Calculated properties

[PBE+U] FeZr2O5 (#63): largest local spin magnetic moment μ_spin = 3.750 μ_B
[rSCAN] MgCd2Se3 (P3m1), P3m1 order with 17% unlike pairs (remark: doubtful: it includes the strain energy of another functional's geometry): heat of formation = -0.98 eV atom⁻¹
[SevenNet-0 (machine-learned potential)] FePt2Ni9 (#65), +1.5% biaxial strain in the (001) plane: strain energy per atom = 2.509 meV/atom, average of the two in-plane principal stresses (tension taken as positive) = 2.154 GPa
[MACE-MPA-0 (machine-learned potential)] Bi2FeAlO6 (#146) (remark: without LO-TO splitting): ω_max(Γ) = 616 cm^-1
[DFT-PBE] VSi (#216): calculated density = 3.089 g/cm3, average nearest-neighbor distance ⟨d_NN⟩ = 2.398 Å, cell parameter a = 5.539 Å, minimum pair distance r_min around V sites = 2.398 Å
[vdW-DF-cx] pyrite-type PdSe2, -1.5% biaxial strain in the (010) plane: D(E) averaged from about 0.4 eV below to about 0.4 eV above E_F = 0.546 states/eV per atom
[DFT-r2SCAN] ordered Ba0.5Sr0.5ZrO3 (#38), +1.2% uniaxial strain along [001]: conduction-band effective mass = 0.53 m_e
[rSCAN] LuGaO3 (#140): theoretical minimum direct band gap = 4.353 eV